DFT results

* Al-decorated O vacancy (2 adjacent Hf replaced with 2 Al) in the vicinity of the a-HfO2-on-a-In2O3 interface, 2.0 Å deep in a-HfO2, measured from interface 1: TASK (remark: one site in one model; a metastable level in HSE06; the defect moves or rebonds away from this site; includes a wider rearrangement of the stack; involves a charge at which the stack's own anions bond to each other; the same calculation in HSE06 missed its lab check) transition level above valence band of amorphous In2O3 (+2/+1) 0.93 eV